Co2Ni2Al3 [R-3m, no. 166], (0001)-plane biaxial strain: -1.2% / PW91 / DOS near EF (about ±0.2 eV): 1.071 states/eV per atom / spin polarisation near the Fermi level: -45.80 % / maximum local spin moment: 1.172 μB
Ti2NbN3 [I4/mmm], +0.75% biaxial strain in the (001) plane / DFT-LDA / DOS near EF (about ±0.2 eV): 0.422 states/eV per atom / strain energy per atom: 2.467 meV/atom / average in-plane stress (tensile positive): 5.663 GPa
B2 RuAl [Pm-3m, no. 221], at 7.5 GPa / r2SCAN meta-GGA / DOS near EF (about ±0.2 eV): 0.716 states/eV per atom / average Fermi velocity: 6.080 10⁵ m/s / intraband plasma frequency ωp (isotropic average): 8.221 eV / product of resistivity and electron mean free path, averaged over directions: 5.440 10⁻¹⁶ Ω m²
Ni2AuSn [Cmcm], +2.4% biaxial strain in the (001) plane / DFT (PBEsol) / DOS near EF (about ±0.2 eV): 0.557 states/eV per atom / strain energy per atom: 10.38 meV/atom / average in-plane stress (tensile positive): 4.631 GPa
TiW4 [C2/m, no. 12], -0.75% uniaxial strain parallel to [010] / DFT (PBE) / DOS near EF (about ±0.2 eV): 0.630 states/eV per atom / strain energy per atom: 0.812 meV/atom / uniaxial normal stress (compression negative): -2.114 GPa
MgCd2ZnTe4 [Pmmm, no. 47], at 3 GPa / DFT (PBE) / DOS near EF (about ±0.2 eV): 0.359 states/eV per atom
TaNiAl2 [I4/mmm, no. 139] / DFT (PBEsol) / DOS near EF (about ±0.2 eV): 0.818 states/eV per atom / average Fermi velocity: 2.672 10⁵ m/s
ScAg2 [I4/mmm, no. 139] / DFT-LDA / DOS near EF (about ±0.2 eV): 0.373 states/eV per atom / average Fermi velocity: 5.328 10⁵ m/s
YTiO3 [P6_3/mmc, no. 194] / DFT (PBE) / DOS near EF (about ±0.2 eV): 0.506 states/eV per atom / spin polarisation near the Fermi level: 53.96 % / maximum local spin moment: 0.293 μB; vs observed: YTiO3 (Pnma): ordered moment = 0.77 μB (powder, for Ti, low temperature, neutron diffraction)
TiCrCSi [R3m], on the lattice of TiMoCSi / r2SCAN meta-GGA / DOS near EF (about ±0.2 eV): 0.836 states/eV per atom / average Fermi velocity: 2.478 10⁵ m/s
ZrTaCSi [R3m, no. 160], at 16 GPa / DFT (PBE) / DOS near EF (about ±0.2 eV): 0.607 states/eV per atom / average Fermi velocity: 4.304 10⁵ m/s
Ca2CdGe [Fmmm, no. 69], +2% uniaxial strain parallel to [001] / PBE+D3(BJ) / DOS near EF (about ±0.2 eV): 0.347 states/eV per atom
AlW2Mo3 [Pm, no. 6], (100)-plane biaxial strain: -1% / TPSS / DOS near EF (about ±0.2 eV): 0.528 states/eV per atom
Ge2Ga2Te5 [P-3m1, no. 164] / DFT-LDA / DOS near EF (about ±0.2 eV): 0.378 states/eV per atom
Ti2Ag [I4/mmm], +1% biaxial strain in the (001) plane / rev-vdW-DF2 / DOS near EF (about ±0.2 eV): 0.677 states/eV per atom / average Fermi velocity: 3.437 10⁵ m/s
PtPb4 [P4/nbm, no. 125], (100) in-plane biaxial strain of -2.25%, no out-of-plane cell relaxation / DFT (PBE) / DOS near EF (about ±0.2 eV): 0.504 states/eV per atom / strain energy per atom: 9.918 meV/atom / average in-plane stress (tensile positive): -2.645 GPa